Simulation summary

When MeCHO adsorbed on hydroxylated monoclinic HfO2(-111), with 2.3 terminal OH and 2.3 bridging OH per nm² (coverage 0.76 per nm², intact) is calculated with HSE06-D3//r2SCAN+rVV10 (remark: not checked against measurements; a bond of the surface opens), the adsorption energy (negative if bound) is -1.46 eV.
We ran HSE06-D3//r2SCAN+rVV10 on SiMe2Cl2 adsorbed on α-cristobalite SiO2(101) with 4.9 single silanols per nm² (molecular adsorbate, areal density 0.61 nm⁻²) (remark: the same calculation in r2SCAN+rVV10 missed its lab check) and found that its adsorption energy (negative if bound) is -0.64 eV.
We ran rev-vdW-DF2 on AlHMe2 adsorbed on Ru(0001), with a full layer of H in fcc hollows (coverage 0.99 per nm², intact) (remark: not checked against measurements; counts from the monomer, though the vapour can be largely dimers; a bond of the surface opens) and found that its adsorption energy (negative if bound) is -1.08 eV.
When atomic Cl on mono-H-terminated Si(111) (adsorbate loading of 0.87 per nm²) is calculated with r2SCAN+rVV10 (remark: not checked against measurements; a bond of the surface opens), the adsorption energy (negative if bound) is -1.58 eV and the adsorption energy (against half a free Cl2 molecule) is -0.27 eV.